A surface Ta atom (bonded to 10 Ta, and to F of the adsorbate; 0.1 Å above the adsorbate-free surface's top heavy atom; one of 2 alike) beside reacted HF (split into F (on Ta) and H (on Ta)) on bare Ta(110) surface (coverage 0.81 per nm²) was studied in r²SCAN+rVV10 (remark: other products may be lower), where its min. Ta-Ta bond distance equals 2.80 Å, its longest Ta–Ta bond equals 3.32 Å and its length of the Ta-F bond to the adsorbed species equals 2.25 Å.